Calculated properties

According to PET-OMAD-S (machine-learned potential), Mg6ZnS2Se5 (#160) has an energy of formation of -1.2 eV per atom.
At the HSE level, WNbC2 (#160) shows an energy of formation of -0.2 eV per atom.
According to GGA-PBEsol, LiCd2InTe3Se (#8) has an energy of formation of -0.5 eV per atom.
At the BLYP level, KSe (#71) shows an energy of formation of -1.1 eV per atom.
Measurements on Ni3Si (Pm-3m) find a formation enthalpy of -149.1 kJ/mol (298 K). At the HSE level, Ni3Si (#139) (remark: doubtful: it includes the strain energy of another functional's geometry) shows an energy of formation of -0.4 eV per atom.
According to MACE-MPA-0 (machine-learned potential), double perovskite Sr2AlTaO6 has an energy of formation of -3.2 eV per atom.
At the r²SCAN level, NaAgS (#216) shows an energy of formation of -0.7 eV per atom.
At the r²SCAN+rVV10 level, ZrRuPtZn (#47) shows an energy of formation of -0.7 eV per atom.
According to GGA-PBEsol, Sb2SiO5 (#36) has an energy of formation of -1.9 eV per atom.
At the GGA-PBEsol level, YPt3B (#99) shows an energy of formation of -0.9 eV per atom.
According to r²SCAN, PbSi5 (Imm2) has an energy of formation of 0.2 eV per atom.
At the r²SCAN level, MgIn4GaO8 (#160) shows an energy of formation of -1.9 eV per atom.
At the LAK level, Ca4Te3O (#221) (remark: doubtful: it includes the strain energy of another functional's geometry) shows an energy of formation of -1.7 eV per atom.
At the MACE-MPA-0 (machine-learned potential) level, MgAu2Al (P4/mmm) shows an energy of formation of -0.5 eV per atom.
At the r²SCAN level, MgSi4 (#87) shows an energy of formation of 0.4 eV per atom.
At the r²SCAN level, RhPt4Al5 (#83) shows an energy of formation of -1.0 eV per atom.
According to HSE, Mg3Al3Sb3SO2 (#8) (remark: doubtful: the cell's symmetry or starting geometry may have kept it from a lower structure) has an energy of formation of -1.1 eV per atom.
According to r²SCAN, TaVNi6 (#65) has an energy of formation of -0.3 eV per atom.
At the vdW-DF-cx level, MnFe2Ge (Fm-3m) shows an energy of formation of -0.2 eV per atom.
According to HSE, NaAlHfPbO6 (#146) has an energy of formation of -2.3 eV per atom.
At the GGA-PBEsol level, ZrRu4Al3 (#123) shows an energy of formation of -0.7 eV per atom.
At the vdW-DF2 level, Ag4Pb2S2Te3Se (#1) shows an energy of formation of -0.2 eV per atom.
According to PBEsol+D3(BJ), RbNa2BiBr6 (R3) (remark: doubtful: it includes the strain energy of another functional's geometry) has an energy of formation of -1.5 eV per atom.
At the GGA-PBEsol level, Sr2Mg2Pd2Sn3Ge (#5) shows an energy of formation of -0.6 eV per atom.
At the GGA-PBEsol level, InScCu4 (#216) shows an energy of formation of -0.3 eV per atom.
According to r²SCAN+rVV10, YLuAt6 (Amm2) (remark: doubtful: it includes the strain energy of another functional's geometry) has an energy of formation of -1.5 eV per atom.
At the DFT-LDA level, TiV2S4Se2 (#164) (remark: doubtful) shows an energy of formation of -1.1 eV per atom.
At the r²SCAN level, Ti2CN (P-3m1) shows an energy of formation of -1.5 eV per atom.
According to N12, AuPd3In2 (#38) has an energy of formation of -0.5 eV per atom.
At the r²SCAN level, ZrSi7 (Fm-3m) shows an energy of formation of 0.3 eV per atom.
According to HSE, CdZnTe2 (#8) has an energy of formation of -0.6 eV per atom.
According to HSE, ZrHfSe4 (#12) (remark: doubtful: it includes the strain energy of another functional's geometry) has an energy of formation of -1.5 eV per atom.